Calculated properties

N12 gives the (100) surface of La2RhAl4Ge2 [I4/mmm] (8.5 Å film) a D(E) averaged from about 0.2 eV below to about 0.2 eV above E<sub>F</sub> of 0.610 states/eV per atom. optPBE-vdW predicts that a Ru substitutional on Pd (Ru<sub>Pd</sub>) in L12 PdCu<sub>3</sub> [Pm-3m] (1 out of 8) has a ΔE<sub>sub</sub> of 1.73 eV. MS0 gives a Lu substitutional on Mo (Lu<sub>Mo</sub>) in AlB2-type MoB<sub>2</sub> (25% Lu-doped) a D(E) averaged from about 0.4 eV below to about 0.4 eV above E<sub>F</sub> of 0.371 states/eV per atom. hybrid DFT (HSE06) predicts that a (1 0 0)-oriented monoclinic MgSbSe<sub>2</sub>I surface [C2/m] (film 6.6 angstroms in thickness) has a calculated min. direct gap of 1.626 eV. DFT (PBEsol) gives S substituting for As (site 1 of 5) in In5GaAs5Sb [Cm] (1 in 15) (remark: doubtful) a ΔE<sub>sub</sub> of -0.26 eV. hybrid DFT (HSE06) predicts that a neutral Y monovacancy (V<sub>Y</sub>) (next to 8 Pt, 2 Sc and 4 Y) in monoclinic Y<sub>5</sub>ScPt<sub>6</sub> [C2/m] (24 atoms per supercell, pure elements as reference) (remark: doubtful: it includes the strain energy of another functional's geometry) has a defect formation energy of 2.17 eV. DFT (PBEsol) gives a (110)-cut slab of MgNi<sub>2</sub>Ga (thickness ≈ 8 Å, In substituted for the outermost Ga) an average nearest-neighbor distance of 2.466 Å, a thickness between the outermost atoms of 7.190 Å and a distance from a substituted site to the nearest host atom in the film of 2.549 Å. r²SCAN+rVV10 predicts that hexagonal Mg<sub>3</sub>Zr<sub>4</sub> [P6<sub>3</sub>/m] has a D(E) averaged from about 0.4 eV below to about 0.4 eV above E<sub>F</sub> of 0.813 states/eV per atom. DFT (PBEsol) gives a Cd substitutional on Ge (Cd<sub>Ge</sub>) in beta-MoGe<sub>2</sub> [I4/mmm] (25% Cd-doped) a D(E) averaged from about 0.4 eV below to about 0.4 eV above E<sub>F</sub> of 0.567 states/eV per atom. DFT (PBEsol) predicts that tetragonal W<sub>2</sub>IrRh<sub>3</sub>Al<sub>2</sub> [I4mm] has a D(E) averaged from about 0.4 eV below to about 0.4 eV above E<sub>F</sub> of 0.353 states/eV per atom, a G<sub>Hill</sub> of 158.1 GPa, a modulus of elasticity (Hill average) of 397.1 GPa, a maximum zone-centre vibrational frequency of the computational cell of 373.5 cm-1, a mixing energy relative to WRh<sub>2</sub>Al and WIr<sub>2</sub>Al in the P4/mmm structure of -4.399 meV atom⁻¹ and an isotropic Poisson ratio (VRH) of 0.256. r²SCAN+rVV10 gives a neutral Ta monovacancy (V<sub>Ta</sub>) (14-fold site) in monoclinic Zr<sub>2</sub>Ta<sub>3</sub>Si<sub>4</sub> [P2<sub>1</sub>/c] (36 atoms per supercell, pure elements as reference) a defect formation energy of 3.37 eV. DFT (PBEsol) gives monoclinic Pt<sub>2</sub>ZnSi<sub>2</sub> [C2/m] a volume per atom of 15.9 Å³ per atom. PET-MAD-S 1.6 (machine-learned potential) gives the (10-10) surface of Cs2BiF6 [P-3m1] (16.8 Å film) a surface energy σ of 0.20 J/m2. DFT (r2SCAN) gives a Ge substitutional on Si (Ge<sub>Si</sub>) in hexagonal Nb<sub>5</sub>Si<sub>3</sub> [P6<sub>3</sub>/mcm] (1 out of 12) a ΔE<sub>sub</sub> of 0.32 eV. PET-MAD-S 1.6 (machine-learned potential) predicts that Y substituting for Hf in 1T-HfTe2 [P-3m1] (1 in 9) (remark: doubtful: it includes the strain energy of another functional's geometry) has a ΔE<sub>sub</sub> of -0.84 eV. r²SCAN+SOC gives a (1 0 0)-oriented tetragonal SrIr<sub>2</sub>Ge<sub>2</sub> surface [I4/mmm] (film 8.4 angstroms in thickness) a D(E) averaged from about 0.2 eV below to about 0.2 eV above E<sub>F</sub> of 0.377 states/eV per atom. HSE06+D3(BJ) gives a 2D slab of monoclinic Ta<sub>2</sub>TiPt<sub>2</sub>Se<sub>10</sub> [Cm] (1 layer thick) a D(E) averaged from about 0.2 eV below to about 0.2 eV above E<sub>F</sub> of 0.177 states/eV per atom. In the lab, VN (Fm-3m) shows a density of 6.1 g/cm³ (300 K). DFT (r2SCAN) predicts that WC-type VN has a unit-cell parameter a of 2.727 Å, a unit-cell edge length c of 2.634 Å, a mass density of 6.356 g cm⁻³, an average nearest-neighbor distance of 2.053 Å and an average distance d<sub>avg</sub> from V to the 6 nearest atoms of 2.053 Å. r²SCAN+D3(BJ) predicts that a 2D slab of rhombohedral SnHgSe<sub>2</sub> [R3m] (1 layer thick) has an average nearest-neighbor distance of 2.674 Å, a thickness between the outermost atoms of 5.066 Å and a unit-cell parameter a of 4.213 Å. DFT-LDA predicts that phi-AgIn<sub>2</sub> (remark: doubtful) has a D(E) averaged from about 0.4 eV below to about 0.4 eV above E<sub>F</sub> of 0.364 states/eV per atom. r²SCAN+rVV10 predicts that a neutral In vacancy (site 2 of 3) in In3GaAl3N7 [R3m] (42-atom cell) has a calculated energy separation between the highest filled and lowest empty states of 0.161 eV. hybrid DFT (HSE06) predicts that a (1 1 0)-oriented cubic ZrAg<sub>2</sub>In surface [Fm-3m] (film 7.1 angstroms in thickness) has a D(E) averaged from about 0.2 eV below to about 0.2 eV above E<sub>F</sub> of 0.507 states/eV per atom. DFT (r2SCAN) gives a (0001)-cut slab of CrPd<sub>3</sub>Cu<sub>3</sub> (thickness ≈ 11 Å, indices referred to the ordered cell, Ti substituted for the outermost Cr) a magnetic moment per atom of 0.33 μB per atom. optPBE-vdW gives an I substitutional on Te (I<sub>Te</sub>) in triclinic AuTeH [P-1] (1 out of 12) a D(E) averaged from about 0.4 eV below to about 0.4 eV above E<sub>F</sub> of 0.148 states/eV per atom. DFT (PBEsol) predicts that Ge3SSeTe [Cm] has a formation energy from the elements of -0.20 eV atom⁻¹. CAM-B3LYP gives a neutral O monovacancy (v<sub>O</sub>) (next to 3 Ti and 1 V) in monoclinic Ti<sub>2</sub>VO<sub>5</sub> [C2/c] (calculated in a cell of 32 atoms) a calculated widest DOS gap near the Fermi level E<sub>F</sub> of 3.250 eV, a calculated energy separation between the highest filled and lowest empty states of 3.250 eV, a net spin magnetization integrated over the cell of 12 μB and a highest spin magnetic moment among all atomic sites of 2.230 μB. hybrid DFT (HSE06) predicts that monoclinic Cd<sub>4</sub>ZnHg<sub>3</sub>Se<sub>4</sub>Te<sub>4</sub> [Cm] has a calculated electronic band gap of 0.34 eV. DFT (r2SCAN) gives trigonal NaLiNb<sub>2</sub>Se<sub>4</sub> [P-3m1] a unit-cell parameter a of 3.543 Å and a unit-cell edge length c of 14.17 Å. hybrid DFT (HSE06) predicts that a (0 1 0)-oriented monoclinic Fe<sub>4</sub>ZnGa surface [C2/m] (film 8.1 angstroms in thickness) has a magnetic moment per atom of 1.89 μB per atom. DFT (r2SCAN) predicts that a (0001)-oriented hexagonal IrZn<sub>2</sub>Ge surface [P6<sub>3</sub>/mmc] (film 16.4 angstroms in thickness) has a D(E) averaged from about 0.2 eV below to about 0.2 eV above E<sub>F</sub> of 0.186 states/eV per atom. hybrid DFT (HSE06) gives a neutral P monovacancy (V<sub>P</sub>) in rhombohedral La<sub>8</sub>As<sub>3</sub>P<sub>3</sub>N [R-3m] (30 atoms per supercell, pure elements as reference) (remark: doubtful: it includes the strain energy of another functional's geometry) a defect formation energy of 3.68 eV. r²SCAN+rVV10 gives a (0 1 0)-oriented orthorhombic Cs<sub>2</sub>AgCuO<sub>4</sub> surface [Amm2] (film 10.4 angstroms in thickness) (remark: doubtful: it includes the strain energy of another functional's geometry) a surface energy σ of 0.26 J/m2.